First-principles data

1. rhombohedral AlLuGa$_2$O$_6$ (R3): GGA-PBEsol average electron effective mass 0.32 m0
2. orthorhombic Sb$_2$NbAsO$_{10}$ (Amm2): r²SCAN average electron effective mass 0.48 m0
3. TiSiN2O (Cc): GGA-PBEsol (remark: doubtful) average electron effective mass 3.80 m0
4. monoclinic BaSeS (Cc): GLLB-SC average electron effective mass 0.29 m0